{"formula": "TaRu3", "sg": "P-6m2", "case": "dilute-limit Ba incorporation", "xc": "DFT (r2SCAN)", "remark": "it replaces Ru", "heat of solution at saturation [eV]": 4.49, "change of volume [Å³ per solute atom]": 12.7}
{"formula": "stannite Cu2HgSnTe4", "case": "dilute-limit Mn incorporation", "xc": "r2SCAN+rVV10", "remark": "it replaces Hg", "heat of solution at saturation [eV]": 0.19, "change of volume [Å³ per solute atom]": -6.9, "solute moment [μB]": 4.3}